{"formula": "amorphous mixed oxide of indium, gallium and zinc in the atomic proportions 3:2:1", "case": "In atom (bonded to 6 O at 2.10 to 2.26 Å), defect-free, quenched sample 7", "xc": "HSE06 on r2SCAN geometries", "remark": "such values missed their lab check, which had only other elements; a learned potential made the glass", "quadrupole coupling C_Q of ¹¹⁵In [MHz]": 174}
{"formula": "amorphous mixed oxide of indium, gallium and zinc in the atomic proportions 10:1:1", "case": "In atom (bonded to 5 O at 2.10 to 2.24 Å), defect-free, quenched sample 7", "xc": "HSE06 on r2SCAN geometries", "remark": "such values missed their lab check, which had only other elements; a learned potential made the glass; the sign means little, as η is near 1", "quadrupole coupling C_Q of ¹¹⁵In [MHz]": 198}
{"formula": "amorphous InGaO_x (In/Ga = 2/1)", "case": "In atom (bonded to 5 O at 2.03 to 2.18 Å), defect-free, quenched sample 5", "xc": "r²SCAN", "remark": "such values missed their lab check, which had only other elements; a learned potential made the glass", "quadrupole coupling C_Q of ¹¹⁵In [MHz]": -169, "field-gradient asymmetry η": 0.35}
{"formula": "amorphous InZnO_x (In/Zn = 2/1)", "case": "In atom (bonded to 6 O; 3.43 Å from the defect) at an O vacancy holding one H (charge +1; as H on metal; the missing O was bonded to 4 In; nearest metals In at 2.1 Å, In at 2.2 Å, In at 2.4 Å, In at 2.8 Å and Zn at 3.7 Å)", "xc": "r²SCAN", "remark": "such values missed their lab check, which had only other elements; a learned potential made the glass; the structure isn't a minimum in HSE06", "quadrupole coupling C_Q of ¹¹⁵In [MHz]": -242, "field-gradient asymmetry η": 0.35}
{"formula": "amorphous InZnO_x (In/Zn = 1/5)", "case": "In atom (bonded to 5 O at 2.09 to 2.18 Å), defect-free, quenched sample 5", "xc": "r²SCAN", "remark": "such values missed their lab check, which had only other elements; a learned potential made the glass", "quadrupole coupling C_Q of ¹¹⁵In [MHz]": 199, "field-gradient asymmetry η": 0.65}
{"formula": "amorphous In-Ga oxide (In:Ga = 3:1)", "case": "In atom (bonded to 6 O; to 7 O without the defect; 2.74 Å from the defect) at an O vacancy holding one H (charge +1; as H on metal; the missing O was bonded to 4 In; nearest metals In at 2.2 Å, In at 2.4 Å, In at 2.6 Å, In at 2.7 Å and Ga at 2.9 Å)", "xc": "LAK on r2SCAN geometries", "remark": "such values missed their lab check, which had only other elements; a learned potential made the glass", "quadrupole coupling C_Q of ¹¹⁵In [MHz]": 164}
{"formula": "amorphous InZnO_x (In/Zn = 5/1)", "case": "In atom (bonded to 5 O and 1 H; to 6 O without the defect; 1.90 Å from the defect) at interstitial H (charge -1; as H on metal; nearest metals Zn at 1.7 Å, In at 1.9 Å, In at 2.3 Å, In at 3.1 Å and In at 3.4 Å)", "xc": "HSE06 on r2SCAN geometries", "remark": "such values missed their lab check, which had only other elements; a learned potential made the glass; usually not the lowest form at this charge", "quadrupole coupling C_Q of ¹¹⁵In [MHz]": 270}
{"formula": "amorphous mixed oxide of indium, gallium and zinc in the atomic proportions 3:1:1", "case": "In atom (bonded to 6 O at 2.09 to 2.49 Å), defect-free, quenched sample 5", "xc": "r²SCAN", "remark": "such values missed their lab check, which had only other elements; a learned potential made the glass", "quadrupole coupling C_Q of ¹¹⁵In [MHz]": 244, "field-gradient asymmetry η": 0.61}
{"formula": "amorphous In2O3 (a-In2O3)", "case": "In atom (bonded to 5 O; 3.47 Å from the defect) at interstitial H (charge -1; as a hydroxyl; nearest metals In at 2.4 Å, In at 2.5 Å, In at 2.7 Å, In at 2.9 Å and In at 2.9 Å)", "xc": "r²SCAN", "remark": "such values missed their lab check, which had only other elements; a learned potential made the glass; it may ionize in a larger cell; metals trap two of the electrons, and in HSE06 such forms are almost never as stable as charge +1; includes a lasting rearrangement of the glass", "quadrupole coupling C_Q of ¹¹⁵In [MHz]": 372, "field-gradient asymmetry η": 0.22}
{"formula": "amorphous mixed oxide of indium, gallium and zinc in the atomic proportions 4:1:1", "case": "In atom (bonded to 5 O and 1 H; to 6 O without the defect; 1.80 Å from the defect) at interstitial H (charge -1; as H on metal; nearest metals Zn at 1.7 Å, In at 1.8 Å, Ga at 2.8 Å, In at 3.3 Å and In at 3.4 Å)", "xc": "r²SCAN", "remark": "such values missed their lab check, which had only other elements; a learned potential made the glass; usually not the lowest form at this charge", "quadrupole coupling C_Q of ¹¹⁵In [MHz]": -296, "field-gradient asymmetry η": 0.69}
{"formula": "amorphous InGaO_x (In/Ga = 1/2)", "case": "In atom (bonded to 6 O; to 5 O without the defect; 3.21 Å from the defect) at an O vacancy (charge 0; the missing O was bonded to 3 Ga; nearest metals Ga at 1.4 Å, Ga at 1.6 Å, Ga at 2.3 Å, In at 3.2 Å and In at 3.7 Å)", "xc": "r²SCAN", "remark": "such values missed their lab check, which had only other elements; a learned potential made the glass; includes a lasting rearrangement of the glass", "quadrupole coupling C_Q of ¹¹⁵In [MHz]": -275, "field-gradient asymmetry η": 0.86}
{"formula": "amorphous mixed oxide of indium, gallium and zinc in the atomic proportions 2:1:3", "case": "In atom (bonded to 4 O and 1 H; to 5 O without the defect; 1.91 Å from the defect) at an O vacancy holding one H (charge +1; as H on metal; the missing O was bonded to 1 In and 2 Zn; nearest metals Zn at 1.8 Å, In at 2.0 Å, Zn at 2.6 Å, Zn at 3.4 Å and Zn at 3.4 Å)", "xc": "r²SCAN", "remark": "such values missed their lab check, which had only other elements; a learned potential made the glass", "quadrupole coupling C_Q of ¹¹⁵In [MHz]": -310, "field-gradient asymmetry η": 0.61}